First-principles data

| formula | space group | system | functional | remark | result |
|---|---|---|---|---|---|
| Al2ZrTaN4 | P2/m | - | SevenNet-0 (machine-learned potential) | - | volume 10.3 Å^3/atom |
| C10H4O2S4 | P-1, No. 2 | - | r2SCAN+rVV10 | - | electron effective mass m* 2.44 m₀ |
| HgSn2Pb3S6 | C2/m, No. 12 | - | hybrid DFT (HSE06) | without LO-TO splitting | top zone-centre optical mode 271 1/cm |
| PtSnO4 | Cmmm, No. 65 | -0.75% biaxial strain in the (100) plane | hybrid DFT (HSE06) | - | volume 11.2 Å^3/atom |
| HfSTe | F-43m | - | SevenNet-0 (machine-learned potential) | - | polycrystalline longitudinal sound velocity 2.636 km/s; polycrystalline transverse sound velocity 1.367 km/s; Debye temperature from elastic constants 149.1 K |
| Rb2KAu3Bi2 | R-3m | +4.5% shear strain between [0001] and [11-20] | DFT (r2SCAN) | - | electron effective mass m* 0.32 m₀ |
| BiSnIn | Cm, No. 8 | - | PET-OMat-S (machine-learned potential) | - | polycrystalline shear modulus in the Voigt-Reuss-Hill approximation 12.00 GPa; modulus of elasticity (Hill average) 30.76 GPa; Poisson's ratio ν_H in the Hill approximation 0.281; polycrystalline longitudinal sound velocity 2.332 km/s; polycrystalline transverse sound velocity 1.286 km/s; Debye temperature from elastic constants 132.0 K |
| AlGa4AsP4 | Imm2, No. 44 | +4.5% shear strain between [100] and [010] | rSCAN | - | computed minimum direct band gap 1.631 eV |
| Ir5RhCo10 | C222 | - | PET-OMat-S (machine-learned potential) | - | formation energy from the elements 0.04 eV atom⁻¹ |
| Li2HgGeS2Se2 | Fmm2 | +1% biaxial strain in the (001) plane | DSH | - | computed electronic band gap 2.59 eV |
| AlRuCaBaO6 | F-43m, No. 216 | - | DFT (PBEsol) | not the ground state | DOS within ~0.2 eV of E_F 0.302 states/eV per atom; spin polarization P close to the Fermi level 17.08 %; polycrystalline shear modulus in the Voigt-Reuss-Hill approximation 101.2 GPa; modulus of elasticity (Hill average) 254.8 GPa; elastic stiffness coefficient c11 292.1 GPa; elastic stiffness coefficient c12 117.6 GPa |
| ScCuF6 | R-3m | - | DFT (r2SCAN) | - | net magnetization 0.25 μ_B/atom |